Simulation summary

Compound & System & Theory & Remark & Quadrupole coupling C_Q of ⁶⁷Zn [MHz] & Field-gradient asymmetry η \\
\hline
gallium zinc oxide (amorphous, 1 Ga per 5 Zn) & Zn atom (with a share of the trapped electrons; neighbours O at 1.99, 2.05 and 2.17 Å; nearest metal Zn at 2.42 Å; 4.03 Å from the defect) at interstitial H (charge -1; as a hydroxyl; nearest metals Zn at 2.5 Å, Zn at 2.5 Å, Zn at 3.3 Å, Zn at 3.4 Å and Zn at 3.6 Å) & LAK on r2SCAN geometries & such values missed their lab check; a learned potential made the glass; it may ionize in a larger cell; metals trap two of the electrons, and in HSE06 such forms are almost never as stable as charge +1 & -20.3 & 0.54 \\